Computed values

When Zr₄S₅Se₃ (No. 6) is calculated with rVV10, the enthalpy of formation is -1.6 eV/atom. We ran PET-OMat-S (machine-learned potential) on Ce₂N₂Se (No. 164) (remark: without LO-TO splitting) and found that its highest phonon wavenumber at q = 0 (without LO–TO splitting) is 449 cm⁻¹. We ran DFT-LDA on PbCdSSe (P3m1) and found that its calculated min. direct gap is 1.306 eV. We ran HSE06 hybrid DFT on BaAg₂SiSe₃S (No. 8) and found that its calculated E_gap is 1.5 eV. We ran SevenNet-0 (machine-learned potential) on Nb₂CuCS₂ (No. 156) (at 2.5 GPa) and found that its lowest zone-center optical phonon frequency (negative if imaginary) is 75.50 cm⁻¹. We ran DFT (PBEsol) on Zn₄Al₃GaP₄O₄ (No. 1) (remark: doubtful) and found that its static k value is 13. We ran DFT (PBEsol) on GaAl2N3 (I-4m2) (-1% biaxial strain in the (001) plane) and found that its electron effective mass is 0.38 m₀. We ran DFT-LDA on NaAlS2 (C2) and found that its mean atomic volume is 31 Å3/atom.